DFT results

Task: estimate the PBEsol on rescaled RPBE geometries result for the He–vacancy complex in Ni (#225) (FM spin configuration) (remark: not checked against measurements).
Answer: log10 of the vacancy-to-host-atom ratio at which half of the helium is trapped at 100 °C -36.4, log10 of the vacancy-to-host-atom ratio at which half of the helium is trapped at 400 °C -20.0 and log10 of the vacancy-to-host-atom ratio at which half of the helium is trapped at 800 °C -12.4

Task: estimate the LAK on r2SCAN geometries result for an O atom (bonded to 1 In, 1 Ga and 2 Zn; 2.82 Å from the defect) at an O vacancy (charge 0; the missing O was bonded to 2 Ga and 1 Zn; nearest metals Ga at 1.4 Å, Zn at 1.4 Å, Ga at 2.1 Å, Zn at 3.5 Å and Zn at 3.6 Å) in amorphous InGaZnO4 (cooled at 3 K/ps) (remark: such values missed their lab check; a learned potential made the glass; the sign means little, as η is near 1).
Answer: ¹⁷O QCC (C_Q) 1.74 MHz

Q: What does r2SCAN+rVV10//rev-vdW-DF2 give for CH3CHC adsorbed on Si-terminated IrSi(011) (axes b < a < c) (remark: the same calculation in rev-vdW-DF2 missed its lab check)?
A: The reaction energy of formation from gaseous CH4 and gaseous H2 is 3.25 eV.

Task: estimate the PBE0-D3(BJ)//ωB97X-D3(BJ) result for gaseous SiFBr (name: bromofluorosilylene).
Answer: ionisation energy (vertical) 10.09 eV and adiabatic ionisation potential (AIP) 9.72 eV

Q: What does rev-vdW-DF2//r2SCAN+rVV10 give for the reaction Sc* + 3 F* + 2 Al(CH3)3(g) → Sc vacancy + ScF(CH3)2(g) + 2 AlF(CH3)2(g) at a top Sc atom (originally bonded to 5 F) on five-coordinate site of ScF3(100) (periodic surface cell, 1.62 nm² in area) (remark: r2SCAN+rVV10 missed its lab check on which materials etch; the vacancy's form may be peculiar to r2SCAN+rVV10)?
A: The total reaction energy per atom removed is 6.12 eV.

Q: What does r2SCAN+rVV10 with HSE06 band edges give for As-site Sn in In3AlAs4 (#215) (alloy with an ordered atomic arrangement) (remark: this method missed its lab check)?
A: The upper limit of the stable charge-state range is 1 e and the minimum stable charge q_min is -1 e.

Task: estimate the PBE0-D3(BJ) result for the gas-phase reaction BMe3(PH3) → BMe3 + PH3 (remark: this method missed its lab check).
Answer: reaction enthalpy for bond cleavage at 298 K 20.8 kJ mol⁻¹ and reaction entropy ΔS_r (298 K, 1 bar) 167 J/(mol K)

Task: estimate the LC-ωPBE-D3(BJ)/SMD//B3LYP-D4 result for the aqueous cleavage of the Zr-O bond of Zr(OH)3-OZr(OH)3 (a cluster model of ZrO2) by two HF (3 further explicit waters, etchant at 1 mol/L, its parts already together, a path on which the metal first binds the new group) (remark: this method missed its lab check; the change with temperature is unreliable; the metal has fewer neighbors than in many solids, so may react far more easily than its film; the metal may hold too few waters; ωB97M-V's barriers on metals are below measured ones; forms with a further bridge, which can be much lower, were left out).
Answer: lg(k/s⁻¹) per bond from Eyring theory at 80 °C and c(preassociated etchant) = 1 mol/L 5.0

Q: What does CCSD(T)//ωB97X-D3(BJ) give for the gas-phase dissociative ionization e⁻ + AsH2(NHMe) → AsH2 + NHMe⁺ (rearranged) + 2 e⁻ (remark: not checked against measurements)?
A: The thermodynamic energy threshold E_thr at 0 K is 8.47 eV.

Q: What does transition-state theory on optB88-vdW//r2SCAN+rVV10 give for MoCl5 adsorbed on a full inhibitor layer of (dimethylamino)trimethylsilane (bound by SiMe3(NMe2) + H* → SiC3H9* + C2H7N; 3.9 per nm²), less one molecule per cell, on amorphous Ta2O5 surface with an OH density of 4.7 nm⁻² (1.27 nm² of surface per supercell) (remark: not checked against measurements; one patch of a glass that a learned potential made; the slab has a lower form; with estimated vibrations)?
A: The log10 of the rate coefficient for molecular desorption in s⁻¹ at 250 °C is 11.4 and the log10 of the rate coefficient for molecular desorption in s⁻¹ at 400 °C is 12.5.

Task: estimate the r2SCAN+rVV10 result for the reaction [C2H3O2]* + HfCp2Cl2 → Cl* + [C2H3O2]Hf(C5H5)2Cl* (HfCp2Cl2 = dichlorobis(cyclopentadienyl)hafnium) at a full inhibitor layer of acetic acid (bound by AcOH → C2H3O2* + ½ H2; 6.7 per nm²), less one molecule per cell, on bare Cu(111) slab (1.48 nm² of surface per supercell).
Answer: Hf–O distance of the forming or breaking bond in the activated complex 2.64 Å, Hf–Cl distance of the forming or breaking bond in the activated complex 2.44 Å and Cl–Cu distance of the forming or breaking bond in the activated complex 3.92 Å

Task: estimate the r2SCAN+rVV10 result for the clean monoclinic ZrO2(-111) surface (periodic surface cell, 1.33 nm² in area).
Answer: VBM position of the slab on the absolute vacuum scale -6.88 eV and conduction band minimum of the slab relative to vacuum -2.71 eV

Task: estimate the r2SCAN+rVV10 result for cubic (zinc blende) Al0.67Sc0.33N with 18.8 cation% substitutional Zn and compensating N vacancies (6.25% of N sites) (zero external stress, random alloy modelled by one Al23Sc16Zn9N45 SQS).
Answer: effective coordination of N atoms 3.7 and mean bond distance of N to its bonded neighbours 1.954 Å

Task: estimate the DFT-r2SCAN result for MoSi2 (001) (#139) (Mo atom 1.20 Å below the outermost atom of a relaxed 15.6 Å thick C11b slab, (1×1) surface unit cell, cleaved between layers 1.33 Å apart, silicon-terminated top and bottom).
Answer: atomic displacement along the outward surface normal from the bulk-truncated position -0.03 Å, lateral displacement relative to the bulk-terminated position 0.00 Å, q_Bader 0.08 e and minimum Mo-Si distance 2.565 Å

Task: estimate the r2SCAN+rVV10 result for a Cl atom (bonded to In, and to Ru of the surface; one of 2 alike) of intact adsorbed InCl3 on (0001) face of ruthenium with 25% of its hcp hollows filled by oxygen in a 2×2 superstructure (coverage = 0.99/nm2) (remark: partly dissociated, with a bond stretched by over 18%; at best metastable, as a reacted form is lower).
Answer: bond length d(Cl-In) 2.80 Å, Cl–Ru(surf) bond length 2.39 Å and z − z(top heavy atom of the adsorbate-free surface) 1.2 Å

Q: What does r2SCAN-D4//ωB97X-D3(BJ) give for the gas-phase dissociative electron attachment e⁻ + WO2Me2 → W(O)Me2 + O⁻ (remark: not checked against measurements; a ground state's spin is unsure)?
A: The thermodynamic energy threshold E_thr at 0 K is 6.44 eV.